We ran r²SCAN on HSE06 geometries on a cadmium-on-gallium substitution next to an arsenic-on-nitrogen substitution (Cd_Ga–As_N) in GaN (charge 0, spin 1/2, about Cs symmetry, nucleus: Ga with 4 N at 1.93 to 1.95 Å, 4.93 Å from the atom with the most spin, mean of 2 alike) (remark: the isotropic part lacks core polarization; in a test radical the isotropic part was over 25% off the all-electron value) and found that its isotropic hf interaction constant a of ⁶⁹Ga is 15.9 MHz and its ⁶⁹Ga anisotropic hyperfine parameter b (A∥ = a + 2b) is 2.58 MHz.